Simulation summary

Al-doped tetragonal (P42/nmc) HfO2 with Al on 6.25% of cation sites and compensating vacancies on 1.56% of O sites, epitaxially strained to the (001) plane of the polar phase at -2% biaxial strain, in its own lowest-energy orientation, single Hf30Al2O63 SQS
functional: r2SCAN+rVV10
remark: the tetragonal cell is distorted, and is tetragonal only on average
volume per cation site: 32.55 Å³
mean biaxial stress (tension positive): -4.7 GPa

Wulff shape of antipolar orthorhombic (Pbca) Hf0.5Zr0.5O2, long axis a, bare, built from the faces (001), (010), (011), (100), (201), (210), (211)
functional: r2SCAN+rVV10
remark: not checked against measurements
area share of the (211) faces: 91 %
area share of the (100) faces: 3 %
area share of the (001) faces: 3 %
area share of the (010) faces: 4 %
area share of the (011) faces: 0.0 %
area share of the (201) faces: 0.0 %

4H-SiC (P63mc), Si on C's site next to interstitial H, 4H polytype, charge +1, on the C site with 4 Si at 1.89 Å
functional: r²SCAN
remark: such values missed their lab check; the frozen core may make Si's shifts 10 to 20% too large
initial-state Si 2p core-level shift ΔEB with respect to the perfect crystal for the atom at 0.7 Å from the defect centre: -1.11 eV
Si 2p ΔBE (initial state, defective minus perfect crystal, 2-atom average at 1.9 Å from the defect center): 0.44 eV
initial-state Si 2p ΔBE referenced to the defect-free host (1 atom, distance to defect center 2.6 Å, algebraic minimum over 2 nonequivalent sites at that distance): 0.16 eV
initial-state Si 2p core-level binding energy shift relative to the pristine crystal for an atom 2.6 Å from the defect center (higher value of 2 inequivalent site types at that distance): 0.22 eV
initial-state Si 2p core-level shift ΔEB with respect to the perfect crystal for the atom at 2.9 Å from the defect centre: 0.57 eV
initial-state Si 2p core-level shift ΔEB with respect to the perfect crystal for the atom at 3.1 Å from the defect centre: 0.45 eV

scandium-doped ZrO2 in the polar Pca2_1 phase, Sc on 6.25% of cation sites with compensating V_O on 1.56% of O sites, epitaxially strained to the (001) plane of the polar phase at -3% biaxial strain, in its own lowest-energy orientation, single Zr30Sc2O63 SQS
functional: r2SCAN+rVV10
remark: not checked against measurements
calculated electronic band gap (counting any defect levels): 3.81 eV

a-InGaZnO4, O atom (bonded to 1 In and 2 Ga; 2.62 Å from the defect) at interstitial H (charge +1; as a hydroxyl; nearest metals In at 2.4 Å, In at 2.6 Å, Ga at 2.9 Å, In at 3.0 Å and Ga at 3.1 Å)
functional: HSE06 on r2SCAN geometries
remark: such values missed their lab check; a learned potential made the glass; the sign means little, as η is near 1
¹⁷O NMR quadrupolar coupling parameter C_Q: -4.49 MHz

dissociation of an isolated RhO2 molecule into RhO and O⁻ upon capture of a free electron
functional: ωB97M-V//ωB97X-D3(BJ)
remark: not checked against measurements; unsure, as CCSD(T) disagrees
thermodynamic energy threshold E_thr at 0 K: 2.26 eV

isolated system of one neutral cobalt atom and one neutral iridium atom, classical trajectories on the repulsive branch of the lowest potential curve found, at the stated c.m. energy
functional: scalar-relativistic ωB97M-V
remark: not checked against measurements
diffusion cross-section Q⁽¹⁾ at E = 100 eV: 4.05 Å²
diffusion cross-section Q⁽¹⁾ at E = 300 eV: 2.68 Å²
diffusion cross-section Q⁽¹⁾ at E = 1000 eV: 1.58 Å²
diffusion cross-section Q⁽¹⁾ at E = 3000 eV: 0.889 Å²

gas-phase reaction GeCl3(OMe) → GeHCl3 + HCHO
functional: ωB97M-V//PBE0-D3(BJ)
remark: not checked against measurements
enthalpy change of the reaction at 298 K: 120.8 kJ mol⁻¹
ΔG (298 K, 1 bar): 76 kJ mol⁻¹
ΔG (500 K, 1 bar): 45 kJ mol⁻¹
ΔG (700 K, 1 bar): 14 kJ mol⁻¹

Ti–O bond cleavage in Ti(OH)3-OTi(OH)3 (TiO2 cluster model) by HO2⁻ in aqueous solution with the anion's O–O bond left intact, 3 additional explicit waters, etchant concentration 1 mol/L, via initial coordination of the entering group to the metal
functional: ωB97M-V/SMD//B3LYP-D4
remark: this method missed its lab check; includes the metal's uptake of water; the metal may hold too few waters; forms with a further bridge, which can be much lower, were left out
G(reactant complex) − G(separated reactants) at 25 °C: -42.2 kJ mol⁻¹
ΔG of TS1 for Ti-O bond formation at 25 °C with respect to the separate reactants: -21.9 kJ mol⁻¹
ΔG for forming the first intermediate, with the bond unbroken and a new non-water ligand on the metal, from the separate reactants at 25 °C: -28.0 kJ mol⁻¹
relative free energy of the second transition structure (H transfer) at 25 °C, with the sum of the isolated reactants set to zero: -22.8 kJ mol⁻¹
second-intermediate free energy referenced to the free reactants (bond not yet broken, entering group other than water bonded to the metal, 25 °C): -48.3 kJ mol⁻¹
Gibbs energy ΔG at 25 °C of the third TS referenced to the separated reactants (Ti–O bond formation accompanied by 2 hydrogen transfers): -45.6 kJ mol⁻¹

pristine Ru(0001), reaction SiMe2(nBu)(NMe2) → C8H20NSi* + H* (by C-H scission; SiMe2(nBu)(NMe2) = butyl(dimethylamino)dimethylsilane), A = 1.01 nm² per cell
functional: RPBE//r2SCAN+rVV10
remark: not checked against measurements
reaction energy from the separated reactants to the adsorbed products, with the surface annealed: 0.48 eV

gas-phase reaction TeH(hmds) → TeH + hmds, hmds: bis(trimethylsilyl)amido
functional: a collision-limit estimate on ωB97M-V//PBE0-D3(BJ)
remark: not checked against measurements; spin-orbit coupling is treated only roughly
upper bound on log10(k∞/s⁻¹) at 200 °C: -6.2
upper bound on log10(k∞/s⁻¹) at 300 °C: -1.9
upper bound on log10(k∞/s⁻¹) at 400 °C: 1.1

cubic Cu (Fm-3m, #225), free-standing (100) nanofilm (thickness 5.01 nm), decomposed using atomic-sphere projections, conduction along [011] at 300 K, film of 28 atomic planes
functional: r²SCAN
fraction of the ballistic conductance carried by layer 7 from the top: 3.6 %
fraction of the ballistic conductance carried by layer 8 from the top: 3.6 %
fraction of the ballistic conductance carried by layer 9 from the top: 3.6 %
fraction of the ballistic conductance carried by layer 10 from the top: 3.6 %
fraction of the ballistic conductance carried by layer 11 from the top: 3.6 %
fraction of the ballistic conductance carried by layer 12 from the top: 3.6 %

Si4O5N2 on (001) silicon, Si dangling bond (backed by three Si, a centre of the Pb family) with N in place of the Si near the interface, at a depth of 0.9 Å in the Si from interface 1
functional: HSE06
remark: one site in one model; not checked against measurements
passivation reaction energy (negative if exothermic) exchanging atoms with N2 molecules and Si (Fermi level at mid-gap of Si): -1.24 eV

aqueous In-O scission with F⁻ as the etching species (In(OH)F(H2O)-OIn(OH)2(H2O) cluster for In2O3), 3 additional explicit waters, etchant concentration 1 mol/L, via initial coordination of the entering group to the metal
functional: ωB97M-V/SMD//B3LYP-D4
remark: this method missed its lab check; rough, as its top isn't a saddle; the metal has fewer neighbors than in many solids, so may react far more easily than its film; the metal may hold too few waters; ωB97M-V's barriers on metals are below measured ones; forms with a further bridge, which can be much lower, were left out
contribution of the gas-phase electronic energy to Δ‡G at T = 25 °C: 15.7 kJ mol⁻¹
continuum solvation component of the Gibbs free energy barrier at 25 °C: 25.1 kJ mol⁻¹
ΔZPVE term in ΔG‡ (25 °C): -2.0 kJ mol⁻¹
thermal enthalpy component of the free energy barrier at 25 °C: -0.8 kJ mol⁻¹
entropic contribution (−TΔS‡) to the Gibbs free energy of activation at 25 °C: 0.3 kJ mol⁻¹

the aqueous cleavage of the Si-H bond of SiH(SiH3)2-H (a cluster model of silicon) by water (helped by F⁻), 3 further explicit waters, etchant at 1 mol/L, associative path
functional: r2SCAN-D4/SMD//B3LYP-D4
remark: this method missed its lab check; the change with temperature is unreliable
log10(k_Eyring/s⁻¹) per bond at 80 °C with 1 mol/L etchant: -2.8

NH3 adsorbate on (021)-oriented C49 TiSi2 terminated by its Si plane (lattice constants a < c < b)
functional: r2SCAN+rVV10//rev-vdW-DF2
remark: the same calculation in rev-vdW-DF2 missed its lab check on binding energies
ΔG_ads (harmonic approximation, 200 °C, 10 Pa): 0.39 eV
ΔG_ads (harmonic approximation, 300 °C, 10 Pa): 0.62 eV
ΔG_ads (harmonic approximation, 400 °C, 10 Pa): 0.85 eV